Q: What does PBEsol on r2SCAN+rVV10 geometries give for a slab model of the orthorhombic Pca21 ZrO2 (011) surface (free-standing, 8 cation layers) (polar c direction, ε∥ = -1.5% (biaxial), both faces bare) (remark: not checked against measurements)?
A: The parent-crystal energy at the film's strain, referenced to the bulk monoclinic P21/c phase at zero strain is 63.0 meV per cation.